Simulation summary

Crystal; Functional; Electron MFP at room temperature from r²SCAN [nm]
CdI2-type RhTe2; phonons alone in r2SCAN, at 300 K; 4.2